Calculated properties

| formula | space group | system | method | remark | E_vac − E_F [eV] | experimental value |
|---|---|---|---|---|---|---|
| BaSr2Au6 | - | (10-10) film, about 7 Å thick ({11-20} on the underlying hexagonal axes) | r²SCAN | doubtful | 3.45 | - |
| Hf2ZrN2 | R3m | (11-20) surface, 9.6 Å film | HSE12s | - | 3.42 | - |
| intermetallic La3In2 | - | (010)-oriented film, about 7 Å thick, with Pb for the outermost In | HSE | - | 4.03 | - |
| TaCo2Ni | - | (100) film, about 9 Å thick, with Ir for the outermost Co | GGA-PBEsol | - | 4.84 | - |
| Zr2TaS6 (zirconium tantalum sulfide) | C2/m | isolated sheet, 2 layers | vdW-DF-C09 | - | 5.43 | - |
| Ag2Cu7 | R-3 | (11-20) surface, 6.8 Å film | GGA-PBEsol | doubtful: the k-mesh, or the interpolation on it, may be too coarse | 4.57 | - |
| intermetallic Sc4Zn3Al | R-3m | (11-20) surface plane, 4.7 Å film | HSE | - | 3.64 | - |
| ZrNbW2N4 (zirconium niobium tungsten nitride) | P-6m2 | (11-20) surface plane, 5.9 Å film | r2SCAN+SOC | - | 3.88 | - |
| PbNbF6 | Fm-3m | (110) surface, 9.4 Å film | optPBE-vdW | - | 3.61 | - |
| Pd2NiTe6 (palladium nickel telluride) | C2/m | (010) surface plane, 6.0 Å film | GGA-PBEsol | - | 4.73 | - |
| Nb | Cccm | (001) surface plane, 14.4 Å film | HSE | - | 4.67 | Nb (bcc, Im-3m): work function 4.02 eV (single crystal, (001) face) |
| intermetallic YNiCu | - | (110)-oriented film, about 9 Å thick (on the ordered crystal's own axes) | mBEEF | - | 3.20 | - |
| MnNiSe2 (manganese nickel selenide) | P-3m1 | (10-10) surface plane, 9.4 Å film | r2SCAN+rVV10 | - | 5.39 | - |
| Cs2TaBr6 (cesium tantalum bromide) | P-3m1 | (0001) surface plane, 12.5 Å film | WC | - | 3.36 | - |
| TiHf2Se4Te2 | - | neutral vacancy on the selenium sublattice (V_Se) (site 2 of 4) in a sheet, 27-atom cell | GGA-PBEsol | doubtful | 4.83 | - |
| Rh5Ge3 (rhodium germanide) | - | (100)-oriented film, about 14 Å thick | HSE | - | 4.56 | - |